First-principles data

With optB86b-vdW on r2SCAN geometries, we obtain for an Ag atom occupying a N lattice site in Ta₂N (tantalum nitride) in P-31m, No. 162 (lowest-energy inequivalent site) (remark: not checked against measurements) a defect formation energy of dissolved Ag, chemical potentials set by bulk Ag and N₂ of 9.51 eV.
Calculations on a single In interstitial in amorphous sp² BN (q = +1, E_F = E_g/2 above the VBM, average of the lowest-energy sites of all cells) with r²SCAN (remark: not checked against measurements; the glass is a bond-switching model; the glass settled further in some cells) yield an E_sol (ref. bulk In) of 0.40 eV and a solution energy referenced to the isolated In atom of -2.00 eV.
With r2SCAN+rVV10, we obtain for one Cl2 molecule in hydrogen-free a-SiOC containing 9 at.% carbon (Si₄₂C₁₀O₆₄ cell) (most stable location in one simulation box, center-to-nearest-atom distance in undisturbed glass: 3.28 Å, shortest contact: Cl···O 2.73 Å) (remark: not checked against measurements; the glass is a bond-switching model; for the intact gas, which may also react with the glass) an incorporation energy E_inc (free-gas reference, negative means bound) of -0.68 eV and a zero-point energy (ZPE) contribution to the energy of solution of 0.02 eV.
Calculations on one Xe atom in phosphosilicate glass with one P to eight Si (modelled as Si32P4O74) (at one cell's lowest site, centred 2.72 Å from the nearest atom of the undisturbed glass, closest contact Xe to O 2.98 Å) with r2SCAN on r2SCAN+rVV10 geometries (remark: not checked against measurements; the glass is a bond-switching model) yield an incorporation energy E_inc (free-gas reference, negative means bound) of 0.69 eV.
With r2SCAN on r2SCAN+rVV10 geometries, we obtain for one He atom in a-Si₄O₅N₂ (most stable location in one simulation box, center-to-nearest-atom distance in undisturbed glass: 2.78 Å, shortest contact: He···O 2.80 Å) (remark: not checked against measurements; a learned potential made the glass) an incorporation energy E_inc (free-gas reference, negative means bound) of 0.02 eV.
Calculations on an extra Rh atom in organosilicate glass (SiCOH) with one methyl group to each Si (charge +2, Fermi level at mid-gap, mean over cells' lowest sites) with PBEsol on r2SCAN geometries (remark: not checked against measurements; the glass is a bond-switching model) yield an E_sol (ref. bulk Rh) of 7.15 eV and a solution energy referenced to the isolated Rh atom of 0.48 eV.
With r²SCAN, we obtain for an Cu atom inserted into amorphous Al₃O₃N (q = -1, E_F = E_g/2 above the VBM, average of the lowest-energy sites of all cells) (remark: not checked against measurements; a learned potential made the glass) an E_sol (ref. bulk Cu) of 3.52 eV and a solution energy referenced to the isolated Cu atom of -0.37 eV.
Calculations on an extra K atom in amorphous Nb2O5 (charge +1, Fermi level at mid-gap, mean over cells' lowest sites) with DD-PBE0 on r2SCAN geometries (remark: not checked against measurements; a learned potential made the glass) yield a solution energy referenced to the isolated K atom of -4.44 eV.